Simulation summary

Ge4 S3 Se5 in C2, -1% biaxial strain in the (001) plane | SevenNet-l3i5 (machine-learned potential) | energy difference ΔE with respect to the unstrained lattice 0.725 meV/atom | average in-plane stress (tensile positive) -0.419 GPa
Cd1 P1 Se3 in R$\bar{3}$, +2% biaxial strain in the (0001) plane, other dimensions held | PET-OMAD-S+D3(BJ) (machine-learned potential) | energy difference ΔE with respect to the unstrained lattice 6.391 meV/atom | average in-plane stress (tensile positive) 2.190 GPa